According to ωB97M-V//ωB97X-D3(BJ), the gas-phase dissociation PMe2(NEtMe) → PMe(NEtMe) + CH3 (remark: not checked against measurements) has a BDE at 0 K of 2.99 eV.
At the ωB97M-V/SMD//B3LYP-D4 with no outer waters level, the water-solvated [CoI$_2$(H$_2$O)$_4$] complex (geometry: octahedral, multiplicity: 4) shows a HOMO energy level (E$_{HOMO}$) of -8.554 eV, an orbital energy of the possibly diffuse LUMO of 0.493 eV, an implicit-solvent free energy of solvation of -131.8 kJ/mol and a dipole moment of 5.18 D.
At the LAK on r²SCAN geometries level, an O atom (bonded to 1 In, 2 Ga and 1 Zn; 2.95 Å from the defect) at an O vacancy with one H 2.3 Å away (charge -1; as H on metal; the missing O was bonded to 2 In and 1 Zn; the metals nearest to the vacant site are In at 1.6 Å, In at 1.8 Å, Zn at 2.3 Å, Zn at 2.8 Å and Zn at 3.3 Å) in amorphous InGaZnO_x (In/Ga/Zn molar ratio 2/1/2) (remark: such values missed their lab check; a learned potential made the glass; metals trap two of the electrons, and in HSE06 such forms are almost never as stable as charge +1) shows an electric quadrupole coupling constant C_Q of the O-17 nucleus of -2.05 MHz.
According to rev-vdW-DF2, the band of the skeletal bend at C bonded to Mo and O (mixed with the skeletal bend at Mo bonded to five C and N; one mode per cell) at the reacting site after the step Mo(CO)6 → Mo(CO)5* + CO on (0001) surface of β-Si$_3$N$_4$ bearing 6.0 NH$_2$ and 6.0 NH per square nanometer (lateral cell size 1.5 nm²) (remark: not checked against measurements; the product may have lower forms) has an IR intensity per cell with the field normal to the surface of 0.1 km/mol.
At the r2SCAN level, Na diffusing by the vacancy mechanism in TaN (P$\bar{6}$2m, hexagonal) (on the Ta sublattice, in a pair with one Ta vacancy) (remark: this method missed its lab check; may not be converged with the cell's size) shows an activation energy of diffusion at a fixed vacancy concentration of 4.55 eV.
At the PBEsol level, Pca2₁ Hf$_{0.5}$Zr$_{0.5}$O$_2$ with 6.25% Sc on cation sites and 3.12% Cl on anion sites (cell and ions relaxed to zero stress, single Hf$_{15}$Zr$_{15}$Sc$_2$O$_{62}$Cl$_2$ SQS cell) (remark: not checked against measurements) shows an a of 5.268 Å, a unit-cell parameter b of 5.059 Å and a c of 5.080 Å.
At the ωB97M-V with measured sublimation enthalpies and rev-vdW-DF2's formation energy of the solid level, the reaction 3 MoO2Br2(g) + 7 SiCl4(g) + 11 H2(g) → Mo3Si(s) + 6 SiBrCl3(g) + 10 HCl(g) + 6 H2O(g) (remark: this method missed its lab check) shows a reaction enthalpy at 298 K of -1.17 eV.
According to r2SCAN, an O atom (bonded to 1 In and 3 Zn; 3.37 Å from the defect) at an O vacancy (charge +2; the missing O was bonded to 1 In and 3 Zn; nearest metals Zn at 2.0 Å, Zn at 2.1 Å, Zn at 2.5 Å, In at 2.8 Å and In at 2.9 Å) in a-InZnO (In:Zn = 1:2) (remark: such values missed their lab check; a learned potential made the glass; includes a lasting rearrangement of the glass) has an electric quadrupole coupling constant C_Q of the O-17 nucleus of -2.99 MHz and an EFG asymmetry parameter η of 0.68.
At the harmonic transition-state theory on optB88-vdW//rev-vdW-DF2 level, the reaction Ru(dmpd)2* → Ru(CH3C(CH)CHC(CH2)CH3)(dmpd)* + H* on Ru(10-15) precovered with 5.9 CO per nm² (1.69 nm² cell, dmpd: 2,4-dimethylpentadienyl) (remark: the same calculation in rev-vdW-DF2 missed its lab check on clean surfaces' barriers; any barrier to entering the layer is left out; may be too fast, as any rise to the separated fragments isn't counted) shows a log10 of the unblocked reaction probability per gas-surface encounter at 300 °C (no blocking by the layer) of 0.0.
According to rev-vdW-DF2, clean ZrN(100) with adsorbed PH$_3$ (undissociated, 0.73 molecules/nm²) (remark: the same calculation in r2SCAN+rVV10 missed its lab check; the program warned about an electronic state) has a binding energy to the surface (negative if bound) of -0.70 eV.
At the PBEsol level, rutile-phase TiO$_2$ containing 1 V in place of Ti and 1 N in place of O per 16 formula units (most stable configuration found, fully relaxed cell, monoclinic Cm, parent rutile axes with a ≤ b, monodomain, constant strain, T = 0 K) (remark: the same calculation in r2SCAN+rVV10 missed its lab check; seems to include a switch that may be irreversible; the cell is polar, so this may be a frozen ferroelectric's response; undoped rutile TiO2 comes out much too soft) shows a large-signal ε$_r$ (E ∥ c, ±1 MV/cm) of 326, an induced dipole moment per unit volume at 1 MV/cm along +c or −c, whichever is dielectrically stiffer of 15.81 μC/cm², a stored energy density at 1 MV/cm along c (stiffer field polarity) of 6.79 J/cm³, an induced polarization P$_{ind}$ at E = 1 MV/cm (along c, softer polarity) of 41.77 μC/cm² and a capacitive energy density at a c-axis field of 1 MV/cm (dielectrically softer polarity) of 16.97 J/cm³.
According to ωB97M-V//ωB97X-D3(BJ), the reactant adduct in the vapor-phase ligand-exchange step TaHI$_4$ + BH$_3$ → TaH$_2$I$_3$ + BH$_2$I (multiplicity = 1) (remark: not checked against measurements) has a ΔH(298 K) relative to separated reactants of -133.5 kJ/mol.
At the HSE06 ΔSCF on r²SCAN+rVV10 geometries level, a surface Al atom (bonded to 3 N, and to N of the adsorbate; 0.1 Å above the adsorbate-free surface's top heavy atom) beside intact adsorbed SiMe3(NHSiMe3) on bare AlN(10-10) (coverage 0.59 per nm²) (remark: its lab check passed, but had no case like this; at best metastable, as a reacted form is lower) shows a ΔBE(Al 2p3/2) vs. the substrate peak of 0.46 eV.
At the HSE06 level, a Ga–Ca defect pair (Ga$_{\mathrm{Al}}$–Ca$_{\mathrm{Al}}$) in alpha-Al$_2$O$_3$ (R$\bar{3}$c, rhombohedral) (charge 0, spin 1/2, about C1 symmetry, nucleus: Ga with 5 O at 1.84 to 2.10 Å, part of the defect, 2.3 Å from the atom with the most spin) (remark: the isotropic part lacks core polarization) shows a smallest-magnitude principal value of the ⁶⁹Ga hyperfine tensor of -67.6 MHz, a ⁶⁹Ga A-tensor eigenvalue of intermediate magnitude of -70.7 MHz and a principal value of A(⁶⁹Ga) with the greatest magnitude of -76.1 MHz.
According to harmonic transition-state theory on rev-vdW-DF2, the reaction AlCl3* → AlCl2* + Cl* on Al-terminated θ-CuAl2(001) precovered with 2.2 acac per nm² (1.83 nm² cell, acac: acetylacetonate) (remark: this method missed its lab check on clean surfaces' barriers; the surface itself rearranges; the layer rearranges into a lower form than its reference; the saddle has no imaginary mode on a rigid slab; counts from the reactant's rearranged layer; the top may be too high, as its layer is in a higher form than the reactant's; may be too fast, as any rise to the separated fragments isn't counted) has a base-10 logarithm of the forward reaction rate constant in s⁻¹ at 200 °C of 7.5, a base-10 logarithm of the forward reaction rate constant in s⁻¹ at 300 °C of 8.3 and a base-10 logarithm of the forward reaction rate constant in s⁻¹ at 400 °C of 8.8.
At the LAK on r²SCAN geometries level, an O atom (bonded to 2 Ga and 1 Zn at 1.83 to 1.93 Å) (the lower in coupling of 2 such) in a-GaZnO (Ga:Zn = 2:1) (pristine, quenched model 8) (remark: such values missed their lab check; a learned potential made the glass) shows an electric quadrupole coupling constant C_Q of the O-17 nucleus of 4.44 MHz.
At the transition-state theory on r²SCAN+rVV10 level, the reaction O-SnCl3* + H2O → O-SnCl2(OH)* + HCl (co-reactant's ligand exchange; following O-H* + SnCl4 → O-SnCl3* + HCl; the grafted Sn is bonded to one O and one OH of the surface) on hydroxylated rutile-phase SnO$_2$(110) bearing 4.7 terminal and 4.7 bridging OH groups per nm² (1.29 nm² slab cell) (remark: this method missed its lab check on barriers; sensitive to the slab's thickness; the products lie above the transition state) shows a base-10 logarithm of the rate constant (s⁻¹) at 300 °C, with the adsorbed state as the initial state of 4.7 and a base-10 logarithm of the rate constant (s⁻¹) at 400 °C, with the adsorbed state as the initial state of 6.0.
At the PBEsol on r²SCAN+rVV10 geometries level, a polar Pca2_1 ZrO$_2$(001) slab between the Ti faces of two TiN(111) electrodes shorted together (8 cation planes thick, rock-salt TiN strained to fit the film, abrupt single-domain model, polarization counted from cubic fluorite, with 1/2 F added for each outermost cation at its top interface, at the top electrode) (remark: the same calculation in r2SCAN+rVV10 missed its lab check; a band edge is near the Fermi level in r2SCAN+rVV10, so carriers may spill into the film; electrons in the film probably pin an interface's barrier; includes any change in the interface's bonding) shows a change in electron Schottky barrier height on polarization reversal (P away from minus toward the electrode) of -0.08 eV.
According to LAK ΔSCF on r²SCAN geometries, an added O atom (bonded to 1 Al at 1.86 Å and 2 Hf at 2.02 to 2.20 Å; 1.9 Å into the monoclinic HfO2(001) from the electrode's outer plane) at interstitial O (1.9 Å into the monoclinic HfO2(001) from the electrode's outer plane) in a stack of Ti$_3$AlC–monoclinic HfO$_2$–Ti$_3$AlC junction with all three layers (001)-oriented (remark: atoms' shifts narrowly missed their lab check; one small model of the interface; the stack's own moments are left out; the shift's zero is unsure by a few tenths of an eV) has a binding-energy shift of the O 1s photoelectron line from its mean position in defect-free m-HfO$_2$(001) at 3–5.5 Å from the metal of -0.89 eV.
At the HSE06 on r²SCAN geometries level, an O atom (neighbours Zn at 1.92 Å (which has 4 O), In at 2.06 Å (5 O), In at 2.18 Å (5 O), In at 2.59 Å (4 O); 3.6 Å from the defect) at an O vacancy (charge 0; the missing O was bonded to 2 In, 1 Ga and 1 Zn; nearest metals In at 1.7 Å, In at 1.9 Å, Zn at 2.6 Å, Ga at 3.2 Å and Ga at 3.3 Å) in amorphous InGaZnO_x (In/Ga/Zn molar ratio 5/1/3) (remark: such values missed their lab check; a learned potential made the glass) shows an electric quadrupole coupling constant C_Q of the O-17 nucleus of 3.22 MHz and an EFG asymmetry parameter η of 0.34.
According to r²SCAN+rVV10, one Kr atom in a-MgSiO$_3$ (at one cell's bottleneck, in a ring of 3 Mg, 6 Si and 9 O atoms, centred 1.11 Å from the nearest atom of the undisturbed glass, closest contact Kr to O 2.61 Å) (remark: a learned potential made the glass; bonds of the glass change; a lower path may be missing) has a hop distance over the barrier of 1.5 Å, a max. net displacement of a matrix atom in the diffusion jump of 2.6 Å, a barrier height of that single hop above the higher of its two minima, at coarser numerical settings of 0.48 eV and an energy barrier for that single jump from its lower-energy side at coarser settings of 1.34 eV.
At the ωB97M-V/SMD//B3LYP-D4 level, HF-induced Si-Cl cleavage in Si(SiH$_3$)$_3$-Cl (halogen-etched Si cluster model, aqueous) (2 additional explicit H₂O, etchant at 1 mol L⁻¹, associative reaction path) (remark: this method missed its lab check) shows a ΔE‡_elec(gas) contribution to ΔG‡ (25 °C) of 77.9 kJ/mol, a continuum solvation contribution to the Gibbs energy of activation at 25 °C of -82.3 kJ/mol, a ΔZPVE term in ΔG‡ (25 °C) of 9.9 kJ/mol, a thermal enthalpy component of the free energy barrier at 25 °C of -1.9 kJ/mol and an entropic barrier −TΔS‡ at 25 °C of 54.6 kJ/mol.
According to HSE06-D3(BJ)//r²SCAN+rVV10, the reaction La-O-H* + ZnEt2 → La-O-ZnEt* + C2H6 (next cycle's ligand exchange; following O-H* + LaCp3 → O-La(C5H5)2* + CpH and then O-La(C5H5)2* + H2O → O-La(C5H5)(OH)* + CpH and then O-La(C5H5)(OH)* + H2O → O-La(OH)2* + CpH; the grafted La is bonded to two O and two OH of the surface) on α-cristobalite SiO$_2$(101) with a single-silanol density of 4.9 nm⁻² (periodic cell with a 1.63 nm² cross section) (remark: not checked against measurements; includes a rearrangement of the surface; other bonds change too; the starting surface has a lower form) has a binding energy of the reactant to the surface (negative if bound) of -1.24 eV.
According to optB88-vdW//rev-vdW-DF2, the reaction CH2CH(CH)O* → CH2CHO* + CH* on Pt(111) (remark: not checked against measurements) has a Δ$_r$E for separately adsorbed species of -1.21 eV.